SnSiO4 (space group C2221) was studied in PBE, where its volume per atom equals 17.4 Å3/atom.